Calculated properties

InGaAl4Sb6 (No. 6), neutral vacancy on the In sublattice, 48-atom cell / DFT (r2SCAN) (remark: doubtful) / net spin magnetic moment per cell: 0.253 μ_B / highest spin moment of any atom: 0.060 μ_B
Mg2Zn6S5Se3 (No. 156), Ga-for-Zn substitution (site 3 of 6), 1 in 18 / DD-r2SCANH (remark: doubtful) / net spin magnetic moment per cell: 0.500 μ_B / highest spin moment of any atom: 0.163 μ_B
MnCo4In (No. 216), neutral vacancy on the In sublattice, 24-atom cell / DFT (PBEsol) (remark: doubtful) / net spin magnetic moment per cell: 37.91 μ_B
titanite-type CaGe2O5 (No. 15), Mg-for-Ge substitution (6-fold site), 1 in 8 / r2SCAN+rVV10 / net spin magnetic moment per cell: 2 μ_B / highest spin moment of any atom: 0.711 μ_B
In7GaSe8 (No. 156), neutral vacancy on the In sublattice (site 7 of 7), 48-atom cell / r2SCAN+D4 (remark: doubtful) / net spin magnetic moment per cell: 0.331 μ_B / highest spin moment of any atom: 0.023 μ_B
ScIn2Ga2N5 (No. 160), Cd-for-Ga substitution (site 1 of 2), 1 in 6 / MS-PBEl / net spin magnetic moment per cell: 0.996 μ_B / highest spin moment of any atom: 0.351 μ_B
Zn2CrAl3O8 (No. 166), neutral vacancy on the Al sublattice, 28-atom cell / r2SCAN+rVV10 / net spin magnetic moment per cell: 3 μ_B / highest spin moment of any atom: 1.631 μ_B
CrAl (No. 227), neutral Cr-on-Al antisite defect, 32-atom cell / MS0 (remark: doubtful) / net spin magnetic moment per cell: 3.002 μ_B / highest spin moment of any atom: 3.077 μ_B